Relaxed structures from a DFT study of Ge on Ta's site in Ta2O5 (C2/c)

They can include metastable forms and reference structures, such as a clean host or a free molecule. Learned potentials proposed many of the starting structures, and made any amorphous part.

A periodic cell (GeO50Ta19, charge +1), relaxed in DD-RSH-CAM with forces of up to 0.19 eV/Å left:
70
Lattice="6.4114 -7.3006 0.0282 -7.7548 -2.4335 5.341 -5.068 -7.3006 -5.3974" pbc="T T T"
Ta -0.652 -13.422 -4.13
Ta -3.607 -10.965 -3.983
O -5.295 -6.663 -4.012
Ge -3.643 -5.982 -3.667
O -1.757 -14.934 -3.351
O -1.781 -10.054 -3.372
O 2.124 -11.859 -2.786
O -4.275 -9.485 -2.819
O -0.809 -12.402 -2.609
O -7.22 -10.016 -2.599
O -0.792 -7.559 -2.6
O -3.306 -11.827 -2.052
O -3.326 -6.928 -2.093
O 3.144 -9.391 -1.987
Ta -1.417 -10.947 -1.453
Ta -7.861 -8.543 -1.497
Ta -1.416 -6.074 -1.472
O 0.348 -5.411 -1.364
Ta -4.244 -13.319 -1.291
O -6.063 -12.806 -1.322
O 0.338 -10.274 -1.323
Ta -4.292 -8.521 -1.29
O -6.098 -7.887 -1.35
Ta 2.131 -10.922 -1.224
Ta 2.137 -6.066 -1.224
O -2.555 -14.326 -0.668
O -8.871 -11.834 -0.704
O -2.467 -9.409 -0.705
O -2.448 -4.535 -0.686
O 3.985 -6.969 -0.632
O -4.951 -9.997 -0.141
O 1.481 -7.541 -0.101
O -4.937 -5.121 -0.137
O 1.484 -2.589 -0.067
O -4.898 -14.972 -0.036
O -7.881 -14.355 0.06
O -1.503 -11.958 0.067
O -8.007 -9.499 0.079
O -1.493 -7.056 0.059
O -1.455 -2.175 0.111
O -3.962 -12.509 0.649
O -3.959 -7.638 0.632
O -10.425 -9.986 0.675
O 2.449 -5.168 0.659
O -3.943 -2.755 0.656
Ta -8.447 -11.019 1.229
Ta -2.101 -8.531 1.22
Ta -8.557 -6.115 1.212
Ta -2.115 -3.675 1.228
O -6.706 -11.638 1.338
O -0.321 -9.167 1.327
O -6.77 -6.762 1.282
O -0.327 -4.309 1.328
Ta -4.915 -10.932 1.421
Ta 1.459 -8.506 1.441
Ta -4.974 -6.125 1.377
O -3.116 -10.074 1.983
O -9.618 -7.664 1.963
O -3.136 -5.198 1.996
O -5.645 -4.635 2.515
O -5.593 -9.48 2.568
O 0.805 -7.053 2.604
O -2.15 -7.549 2.754
O -8.565 -5.15 2.751
O -4.624 -6.964 3.326
O -4.639 -2.121 3.329
Ta -2.79 -10.958 3.929
Ta -2.808 -6.086 3.91
O -1.009 -10.296 3.977
Ta -5.652 -3.66 4.016
